Simulation summary

PBEsol run on ordered Sn0.5Si0.5C in P3m1 finished: formation energy from the elements = 0.41 eV atom⁻¹
r2SCAN run on VS2 (vanadium disulfide) in Pnnm (remark: doubtful: it includes the strain energy of another functional's geometry) finished: formation energy from the elements = -0.96 eV atom⁻¹